First-principles data

- underdense amorphous InGaZnO4 of density 5.24 g/cm³, O atom (bonded to 1 Ga and 2 Zn; 3.61 Å from the defect) at an O vacancy holding two H (charge +2; as one H on metal and a hydroxyl; the missing O was bonded to 1 In, 1 Ga and 1 Zn; nearest metals Ga at 1.6 Å, Zn at 2.0 Å, Zn at 3.0 Å, In at 3.0 Å and In at 3.6 Å): HSE06 on r2SCAN geometries (remark: such values missed their lab check; a learned potential made the glass; the sign means little, as η is near 1) C_Q(¹⁷O) 4.73 MHz